Calculated properties

* Al₂Mg₃Sr (C2/m): r²SCAN modulus of rigidity (G) 23.7 GPa, elastic modulus (E) 59.0 GPa, Poisson's coefficient ν 0.25, ρ_calc 2.32 g/cm^3, bulk modulus under hydrostatic loading 38.6 GPa, elastic anisotropy (universal index) 0.88